Calculated properties

We ran DFT (LDA) on the (11-20) surface plane of trigonal In2ScAlAs4 (indium scandium aluminum arsenide) (space group P3m1) (6.3 Å thin film) (remark: doubtful: it includes the strain energy of another functional's geometry) and found that its specific surface energy is 0.72 J/m².
We ran DFT-PBE on a (110) thin film of InAs (indium arsenide) (approximately 9 Å thick) and found that its theoretical E_gap is 0.78 eV.